Simulation summary

1. Mo5V6Nb in Cmmm: r²SCAN volume 14.5 Å3/atom